{"formula": "LiAlO2", "sg": "P41212", "case": "(001) surface, 11.0 Å film", "xc": "RPBE", "E_vac − E_VBM [eV]": 6.2}
{"formula": "BaCuTeF", "sg": "P4/nmm", "case": "(100) surface, 8.6 Å film", "xc": "PBEsol", "E_vac − E_VBM [eV]": 3.2}
{"formula": "Ga2TeSe", "sg": "P3m1", "case": "sheet, 3 layers", "xc": "PBE+D3+SOC", "remark": "doubtful", "E_vac − E_VBM [eV]": 5.1}
{"formula": "Al4PAs3", "sg": "Cm", "case": "(010) surface, 10.0 Å film", "xc": "HSE06@PBE", "E_vac − E_VBM [eV]": 5.8}